1. HoCd [Pm-3m]: DFT-r2SCAN (remark: 4f moments left out) total magnetic moment per atom 0.00 μB per atom
2. Bi2S [P-3m1]: r2SCAN+rVV10 total magnetic moment per atom 0.00 μB per atom
3. Pb8In15AlO40 [Cm]: DFT-r2SCAN total magnetic moment per atom 0.00 μB per atom
4. IrSi2 [Fm-3m]: DFT-r2SCAN total magnetic moment per atom 0.00 μB per atom
5. ScTi2TaRu4 [P4/mmm]: DFT-r2SCAN total magnetic moment per atom 0.00 μB per atom
6. monoclinic Ag32Sn7IrSe32 [Cm, #8]: r2SCAN+rVV10 total magnetic moment per atom 0.00 μB per atom
7. monoclinic KHo(CO3)2 [C2/c, #15]: DFT-r2SCAN (remark: 4f moments left out) total magnetic moment per atom 0.00 μB per atom
8. orthorhombic barium tetratitanate [Pmmn, #59]: r2SCAN+U total magnetic moment per atom 0.00 μB per atom
9. tetragonal FeZn [P4/nmm, #129]: DFT-r2SCAN total magnetic moment per atom 0.00 μB per atom
10. Ti2Ta3Mo4 [I4/mmm]: DFT-r2SCAN total magnetic moment per atom 0.00 μB per atom
11. trigonal TlBi3Si6O18 [P3, #143]: r2SCANh total magnetic moment per atom 0.00 μB per atom
12. PdAs2O6 [P-31m]: DFT-r2SCAN total magnetic moment per atom 0.00 μB per atom
13. InSiSe3 [P-31m]: r2SCAN+rVV10 total magnetic moment per atom 0.00 μB per atom
14. monoclinic strontium tellurate [P2_1/c, #14]: r2SCAN+rVV10 total magnetic moment per atom 0.00 μB per atom
15. orthorhombic CaNiIn2 [Cmcm, #63]: DFT-r2SCAN total magnetic moment per atom 0.00 μB per atom
16. Rb2NiF4 [I4/mmm]: DFT-r2SCAN total magnetic moment per atom 0.00 μB per atom
17. Ta2Cr2C3 [C2/m]: DFT-r2SCAN total magnetic moment per atom 0.00 μB per atom
18. cubic CaCu3Sn4O12 [Im-3, #204]: r2SCAN+U total magnetic moment per atom 0.15 μB per atom
19. InSbSe [Pnma]: rev-vdW-DF2 total magnetic moment per atom 0.00 μB per atom
20. Sm2AlGe3 [Pnma]: DFT-r2SCAN (remark: 4f moments left out) total magnetic moment per atom 0.00 μB per atom
21. Li2BaSiSe4 [I-42m]: DFT-r2SCAN total magnetic moment per atom 0.00 μB per atom
22. tetragonal MnNi7 [P4/mmm, #123]: DFT-r2SCAN total magnetic moment per atom 1.07 μB per atom
23. Dy2Re2Si2B [C2/m]: DFT-r2SCAN (remark: 4f moments left out) total magnetic moment per atom 0.00 μB per atom
24. monoclinic Cu2HgSnTe2Se2 [C2, #5]: r2SCAN+rVV10 total magnetic moment per atom 0.00 μB per atom
25. hexagonal Ti5Ga3 [P6_3/mcm, #193]: DFT-r2SCAN total magnetic moment per atom 0.22 μB per atom
26. cubic IrCu3 [Pm-3m, #221]: DFT-r2SCAN total magnetic moment per atom 0.00 μB per atom
27. tetragonal HgBeTe2 [I-42d, #122]: DFT-r2SCAN total magnetic moment per atom 0.00 μB per atom
28. BaPd2Sb2 [I4/mmm]: DFT-r2SCAN total magnetic moment per atom 0.00 μB per atom
29. Y2Zn15Al2 [R-3m]: DFT-r2SCAN total magnetic moment per atom 0.00 μB per atom
30. rocksalt scandium monoselenide [Fm-3m, #225]: r2SCAN+rVV10 total magnetic moment per atom 0.00 μB per atom
31. triclinic Zr15TiO32 [P1, #1]: r2SCAN0 total magnetic moment per atom 0.00 μB per atom
32. rhombohedral UHfN2 [R-3m, #166]: DFT-r2SCAN (remark: the magnetic order is undecided) total magnetic moment per atom 0.53 μB per atom